[r²SCAN+U] CuTaO3 [R-3c]: volumetric mass density = 8.78 g/cc, decomposition energy (negative if stable) = 47 meV atom⁻¹
[DFT (r2SCAN)] Ti4C3O [R-3m]: volumetric mass density = 5.00 g/cc, decomposition energy (negative if stable) = 31 meV atom⁻¹, cohesion energy = 7.02 eV atom⁻¹, DOS at the Fermi level = 0.35 per eV per atom